First-principles data

crystal, case, functional, remark, electron affinity [eV]
molybdenum(IV) sulfide, sheet, GGA-PBE, -, 4.27
chromic chloride, "sheet, lattice fixed to that of CrBr3", LDA, -, 5.25
lead monoselenide, sheet, WC, -, 3.22
Sb2STe2, "sheet, +1.2% biaxial strain in its plane", PBE0@PBE, -, 3.99
ZrSSe, sheet, GGA-PBE, -, 5.11
ordered As2Se1.5S1.5, "sheet, uniaxially strained by +1% along a shortest lattice vector", HSE, doubtful, 3.36
Sn2SiGeSe8, "sheet, both in-plane lattice constants changed by +4.8%", HSE, -, 5.83
InS, "sheet, on the lattice of InSe", GGA-PBEsol, -, 4.95
SnO2, "sheet, +2% uniaxial strain in its plane, at right angles to a shortest lattice vector", GGA-PBE, -, 5.81
SnBiSbTe4, sheet, GGA-PBE, -, 4.39
diphosphorus triselenide, "sheet, uniaxial ΔL/L0 = +1% along the in-plane direction orthogonal to a shortest lattice vector", GGA-PBEsol, -, 3.68
molybdenum(IV) selenide, sheet, revPBE, -, 3.83
W3S5Te, sheet, GGA-PBEsol, doubtful, 3.44
Sc2BiSbSe4Te2, sheet, GGA-PBE, doubtful, 3.22
BiSbSe2Te, "sheet, both in-plane lattice constants changed by +2.25%", GGA-PBEsol, -, 5.07
Ga2SeS, sheet, GGA-PBE, doubtful, 4.10